Compound & Space group & System & Functional & Result & measured \\
\hline
PdSi & Pm-3m & - & PET-OMAD-S (machine-learned potential) & Hill-averaged shear modulus G$_H$ 17.68 GPa; isotropic Young's modulus in the Voigt–Reuss–Hill (VRH) scheme 51.21 GPa; energy difference ΔE with respect to the P213 phase 136.7 meV atom⁻¹; Poisson's ratio (Voigt–Reuss–Hill average) 0.448; aggregate compressional wave velocity V$_P$ 4.834 km/s; transverse elastic wave velocity in the polycrystal 1.482 km/s & - \\
trigonal ordered ZnCl$_{1.5}$Br$_{0.5}$ & P3m1, No. 156 & - & PET-MAD-S 1.6+D3(BJ) (machine-learned potential) & Hill-averaged shear modulus G$_H$ 13.47 GPa; isotropic Young's modulus in the Voigt–Reuss–Hill (VRH) scheme 34.59 GPa; elastic stiffness c11 79.96 GPa; elastic stiffness c12 34.49 GPa; elastic stiffness c13 8.65 GPa; elastic stiffness c33 25.68 GPa & - \\
Rb4Cl3Br & Pmmm & - & MACE-MPA-0 (machine-learned potential) & Hill-averaged shear modulus G$_H$ 9.07 GPa; isotropic Young's modulus in the Voigt–Reuss–Hill (VRH) scheme 22.62 GPa; Poisson's ratio (Voigt–Reuss–Hill average) 0.247; aggregate compressional wave velocity V$_P$ 2.856 km/s; transverse elastic wave velocity in the polycrystal 1.656 km/s; elastic Debye temperature θ$_D$ 170.3 K & - \\
hexagonal Hf2 V1 & P$\bar{6}$m2, No. 187 & - & SevenNet-0 (machine-learned potential) & Hill-averaged shear modulus G$_H$ 20.50 GPa; isotropic Young's modulus in the Voigt–Reuss–Hill (VRH) scheme 57.77 GPa; elastic stiffness c11 135.8 GPa; elastic stiffness c12 99.09 GPa; elastic stiffness c13 79.64 GPa; elastic stiffness c33 163.8 GPa & - \\
tetragonal In1 Na1 O1 & P4/mmm, No. 123 & - & MACE-MPA-0 (machine-learned potential) & Hill-averaged shear modulus G$_H$ 37.91 GPa; isotropic Young's modulus in the Voigt–Reuss–Hill (VRH) scheme 94.33 GPa; maximum zone-centre vibrational frequency of the computational cell 375.9 1/cm & - \\
PdCoGaAl & P4mm & - & SevenNet-l3i5 (machine-learned potential) & Hill-averaged shear modulus G$_H$ 36.49 GPa; isotropic Young's modulus in the Voigt–Reuss–Hill (VRH) scheme 102.6 GPa; elastic stiffness c11 223.4 GPa; elastic stiffness c12 151.2 GPa; elastic stiffness c13 166.8 GPa; elastic stiffness c33 212.8 GPa & - \\
orthorhombic Cu5 Ni1 Sn2 & Amm2, No. 38 & - & PET-OMat-S (machine-learned potential) & Hill-averaged shear modulus G$_H$ 41.94 GPa; isotropic Young's modulus in the Voigt–Reuss–Hill (VRH) scheme 112.0 GPa; Poisson's ratio (Voigt–Reuss–Hill average) 0.336; aggregate compressional wave velocity V$_P$ 4.338 km/s; transverse elastic wave velocity in the polycrystal 2.157 km/s; elastic Debye temperature θ$_D$ 298.1 K & - \\
tetragonal ordered In$_{0.5}$Ga$_{0.5}$P & P$\bar{4}$m2, No. 115 & keeping the InGaAs$_2$ lattice & PET-OMAD-S+D3(BJ) (machine-learned potential) & Hill-averaged shear modulus G$_H$ 33.63 GPa; isotropic Young's modulus in the Voigt–Reuss–Hill (VRH) scheme 80.55 GPa; elastic stiffness c11 95.68 GPa; elastic stiffness c12 8.74 GPa; elastic stiffness c13 27.80 GPa; elastic stiffness c33 79.55 GPa & - \\
trigonal ordered SnS$_{0.5}$Se$_{1.5}$ & P3m1, No. 156 & - & PBE+D3(BJ) & Hill-averaged shear modulus G$_H$ 20.40 GPa; isotropic Young's modulus in the Voigt–Reuss–Hill (VRH) scheme 51.10 GPa; elastic stiffness c11 107.6 GPa; elastic stiffness c12 29.54 GPa; elastic stiffness c13 16.51 GPa & - \\
orthorhombic Ge1 Pb3 Sn2 & Imm2, No. 44 & - & MACE-MPA-0 (machine-learned potential) & Hill-averaged shear modulus G$_H$ 7.90 GPa; isotropic Young's modulus in the Voigt–Reuss–Hill (VRH) scheme 21.67 GPa; Poisson's ratio (Voigt–Reuss–Hill average) 0.371; aggregate compressional wave velocity V$_P$ 2.341 km/s; transverse elastic wave velocity in the polycrystal 1.060 km/s; elastic Debye temperature θ$_D$ 107.1 K & - \\
orthorhombic ordered Hf$_{1.5}$Zr$_{0.5}$N & Amm2, No. 38 & - & SevenNet-l3i5 (machine-learned potential) & Hill-averaged shear modulus G$_H$ 57.36 GPa; isotropic Young's modulus in the Voigt–Reuss–Hill (VRH) scheme 155.2 GPa & - \\
rhombohedral ordered Cd$_{0.5}$Hg$_{0.5}$Se & R3m, No. 160 & - & Stillinger-Weber (force field) & Hill-averaged shear modulus G$_H$ 24.60 GPa; isotropic Young's modulus in the Voigt–Reuss–Hill (VRH) scheme 63.84 GPa; energy difference ΔE with respect to the P3m1 phase 0.00 meV atom⁻¹; Poisson's ratio (Voigt–Reuss–Hill average) 0.298; aggregate compressional wave velocity V$_P$ 3.491 km/s; transverse elastic wave velocity in the polycrystal 1.874 km/s & - \\
monoclinic Ge2 Pb1 Si1 & Pm, No. 6 & P1 ordering, 67% unlike pairs & PET-OMat-S (machine-learned potential) & Hill-averaged shear modulus G$_H$ 24.02 GPa; isotropic Young's modulus in the Voigt–Reuss–Hill (VRH) scheme 61.71 GPa; maximum zone-centre vibrational frequency of the computational cell 332.8 1/cm; E − E(Cm ordering) 21.94 meV atom⁻¹; Poisson's ratio (Voigt–Reuss–Hill average) 0.285; aggregate compressional wave velocity V$_P$ 3.704 km/s & - \\
cubic Al1 O3 Sc1 & Pm$\bar{3}$m, No. 221 & - & rigid-ion Morse (force field) & Hill-averaged shear modulus G$_H$ 109.8 GPa; isotropic Young's modulus in the Voigt–Reuss–Hill (VRH) scheme 275.4 GPa; energy difference ΔE with respect to the I4/mcm phase 258.2 meV atom⁻¹; Poisson's ratio (Voigt–Reuss–Hill average) 0.253; aggregate compressional wave velocity V$_P$ 9.116 km/s; transverse elastic wave velocity in the polycrystal 5.240 km/s & Al1 O3 Sc1 (Pnma): transverse speed of sound 4.86 km/s (polycrystal, bulk density 4.15 g/cm3); Al1 O3 Sc1 (perovskite, Pnma): shear modulus 140 GPa (isotropic aggregate value), longitudinal speed of sound 10.08 km/s (isotropic aggregate value) \\
tetragonal As1 I1 O2 Th2 & P4mm, No. 99 & - & DFT (PBEsol) & Hill-averaged shear modulus G$_H$ 45.69 GPa; isotropic Young's modulus in the Voigt–Reuss–Hill (VRH) scheme 101.3 GPa; elastic stiffness c11 162.5 GPa; elastic stiffness c12 20.20 GPa; elastic stiffness c13 19.32 GPa & - \\
tetragonal Fe2 Pd1 Pt1 & I4/mmm, No. 139 & - & SevenNet-0 (machine-learned potential) & Hill-averaged shear modulus G$_H$ 60.09 GPa; isotropic Young's modulus in the Voigt–Reuss–Hill (VRH) scheme 155.6 GPa; maximum zone-centre vibrational frequency of the computational cell 184.7 1/cm; E − E(Pmmm ordering) 2.163 meV atom⁻¹ & - \\
InGaAsP & Pmm2 & - & DFT (PBEsol) & Hill-averaged shear modulus G$_H$ 36.45 GPa; isotropic Young's modulus in the Voigt–Reuss–Hill (VRH) scheme 92.66 GPa & - \\
rhombohedral Fe3 Mn1 & R$\bar{3}$m, No. 166 & - & MEAM (force field) & Hill-averaged shear modulus G$_H$ 80.08 GPa; isotropic Young's modulus in the Voigt–Reuss–Hill (VRH) scheme 206.8 GPa; elastic stiffness c11 296.2 GPa; elastic stiffness c12 109.2 GPa; elastic stiffness c13 88.06 GPa; elastic stiffness c33 322.5 GPa & - \\
cubic Al1 Si1 W6 & Pm$\bar{3}$, No. 200 & - & SevenNet-l3i5 (machine-learned potential) & Hill-averaged shear modulus G$_H$ 78.31 GPa; isotropic Young's modulus in the Voigt–Reuss–Hill (VRH) scheme 212.3 GPa; elastic stiffness c11 376.4 GPa; elastic stiffness c12 179.9 GPa; elastic stiffness c44 67.25 GPa; Poisson's ratio (Voigt–Reuss–Hill average) 0.356 & - \\
orthorhombic B3 Fe2 W1 & Cmcm, No. 63 & - & SevenNet-l3i5 (machine-learned potential) & Hill-averaged shear modulus G$_H$ 86.57 GPa; isotropic Young's modulus in the Voigt–Reuss–Hill (VRH) scheme 232.7 GPa; E − E(Amm2 ordering) 0.813 meV atom⁻¹ & - \\
monoclinic Ca2 Cd2 Hg1 Mg1 O6 & Cm, No. 8 & - & SevenNet-l3i5 (machine-learned potential) & Hill-averaged shear modulus G$_H$ 23.58 GPa; isotropic Young's modulus in the Voigt–Reuss–Hill (VRH) scheme 65.06 GPa; Poisson's ratio (Voigt–Reuss–Hill average) 0.380; aggregate compressional wave velocity V$_P$ 4.709 km/s; transverse elastic wave velocity in the polycrystal 2.073 km/s; elastic Debye temperature θ$_D$ 277.8 K & - \\
monoclinic La1 Sc1 Se8 Ta2 & Cm, No. 8 & - & MACE-MPA-0 (machine-learned potential) & Hill-averaged shear modulus G$_H$ 15.21 GPa; isotropic Young's modulus in the Voigt–Reuss–Hill (VRH) scheme 39.80 GPa; Poisson's ratio (Voigt–Reuss–Hill average) 0.309; aggregate compressional wave velocity V$_P$ 3.074 km/s; transverse elastic wave velocity in the polycrystal 1.617 km/s; elastic Debye temperature θ$_D$ 177.2 K & - \\
trigonal S2 Se1 Sn3 & P$\bar{3}$m1, No. 164 & - & DFT (PBEsol) & Hill-averaged shear modulus G$_H$ 30.53 GPa; isotropic Young's modulus in the Voigt–Reuss–Hill (VRH) scheme 78.05 GPa; elastic stiffness c11 98.47 GPa; elastic stiffness c12 30.34 GPa; elastic stiffness c13 47.56 GPa; elastic stiffness c33 79.61 GPa & - \\
rock-salt ScN & - & - & CHGNet 0.3.0 (machine-learned potential) & Hill-averaged shear modulus G$_H$ 66.87 GPa; isotropic Young's modulus in the Voigt–Reuss–Hill (VRH) scheme 177.5 GPa; elastic stiffness c11 240.6 GPa; elastic stiffness c12 136.7 GPa; elastic stiffness c44 79.16 GPa; Poisson's ratio (Voigt–Reuss–Hill average) 0.327 & - \\
orthorhombic Al1 Ga1 P1 Sb1 & Pmm2, No. 25 & keeping the GaAlAsSb lattice & MACE-MPA-0 (machine-learned potential) & Hill-averaged shear modulus G$_H$ 30.79 GPa; isotropic Young's modulus in the Voigt–Reuss–Hill (VRH) scheme 75.48 GPa & - \\
Ti4CN3 & Pm-3m & at 7.5 GPa & PET-MAD-S 1.6 (machine-learned potential) & Hill-averaged shear modulus G$_H$ 175.0 GPa; isotropic Young's modulus in the Voigt–Reuss–Hill (VRH) scheme 432.4 GPa; elastic stiffness c11 610.7 GPa; elastic stiffness c12 102.5 GPa; elastic stiffness c44 135.9 GPa; Poisson's ratio (Voigt–Reuss–Hill average) 0.235 & - \\
trigonal ordered Cs$_{0.5}$Li$_{0.5}$I & P$\bar{3}$m1, No. 164 & - & DFT (PBEsol) & Hill-averaged shear modulus G$_H$ 6.39 GPa; isotropic Young's modulus in the Voigt–Reuss–Hill (VRH) scheme 16.77 GPa; elastic stiffness c11 21.61 GPa; elastic stiffness c12 8.49 GPa; elastic stiffness c13 10.02 GPa & - \\
tetragonal Hf1 N2 Ru1 & P4/mmm, No. 123 & - & PET-OMat-S (machine-learned potential) & Hill-averaged shear modulus G$_H$ 122.5 GPa; isotropic Young's modulus in the Voigt–Reuss–Hill (VRH) scheme 318.1 GPa; elastic stiffness c11 416.0 GPa; elastic stiffness c12 243.3 GPa; elastic stiffness c13 117.6 GPa; elastic stiffness c33 573.9 GPa & - \\
rhombohedral ordered RuGe$_{0.25}$Si$_{0.75}$ & R3, No. 146 & - & DFT (PBEsol) & Hill-averaged shear modulus G$_H$ 104.8 GPa; isotropic Young's modulus in the Voigt–Reuss–Hill (VRH) scheme 271.7 GPa; elastic stiffness c11 380.6 GPa; elastic stiffness c12 154.3 GPa; elastic stiffness c13 131.3 GPa & - \\
tetragonal ordered In$_{0.5}$Ga$_{0.5}$S & P4/mmm, No. 123 & - & PET-MAD-S 1.6 (machine-learned potential) & Hill-averaged shear modulus G$_H$ 28.94 GPa; isotropic Young's modulus in the Voigt–Reuss–Hill (VRH) scheme 75.13 GPa; elastic stiffness c11 100.8 GPa; elastic stiffness c12 48.92 GPa; elastic stiffness c13 36.73 GPa; elastic stiffness c33 111.9 GPa & - \\
monoclinic Al1 In1 N3 Sc1 & Cm, No. 8 & - & PET-OMAD-S (machine-learned potential) & Hill-averaged shear modulus G$_H$ 55.35 GPa; isotropic Young's modulus in the Voigt–Reuss–Hill (VRH) scheme 148.1 GPa & - \\
monoclinic Co5 Ni1 Pd1 & Cm, No. 8 & - & EAM (force field) & Hill-averaged shear modulus G$_H$ 55.37 GPa; isotropic Young's modulus in the Voigt–Reuss–Hill (VRH) scheme 150.0 GPa; Poisson's ratio (Voigt–Reuss–Hill average) 0.354; aggregate compressional wave velocity V$_P$ 5.145 km/s; transverse elastic wave velocity in the polycrystal 2.444 km/s; elastic Debye temperature θ$_D$ 359.9 K & - \\